scalar-relativistic MP2 gives an isolated neutral Hg–Hg atom pair (vs. Ecm, classical scattering on the repulsive part of V(r), lowest state found) (remark: not checked against measurements) a momentum transfer cross-section σmt at a collision energy of 100 eV of 6.30 Å² and a momentum transfer cross-section σmt at a collision energy of 300 eV of 4.15 Å². scalar-relativistic Hartree-Fock gives an isolated neutral N–I atom pair (vs. Ecm, classical scattering on the repulsive part of V(r), lowest state found) (remark: not checked against measurements) a momentum transfer cross-section σmt at a collision energy of 100 eV of 3.22 Å², a momentum transfer cross-section σmt at a collision energy of 300 eV of 1.84 Å², a momentum transfer cross-section σmt at a collision energy of 1000 eV of 0.874 Å² and a momentum transfer cross-section σmt at a collision energy of 3000 eV of 0.386 Å². scalar-relativistic CCSD(T) predicts that an isolated neutral Pd–Au atom pair (vs. Ecm, classical scattering on the repulsive part of V(r), lowest state found) (remark: not checked against measurements) has a momentum transfer cross-section σmt at a collision energy of 100 eV of 5.47 Å². scalar-relativistic r²SCAN gives an isolated pair of neutral Fe and Mo atoms (lowest electronic state found, classical scattering by the repulsive part of the potential, by centre-of-mass energy) (remark: not checked against measurements) a momentum transfer cross-section σmt at a collision energy of 100 eV of 3.54 Å², a momentum transfer cross-section σmt at a collision energy of 300 eV of 2.32 Å², a momentum transfer cross-section σmt at a collision energy of 1000 eV of 1.35 Å² and a momentum transfer cross-section σmt at a collision energy of 3000 eV of 0.715 Å².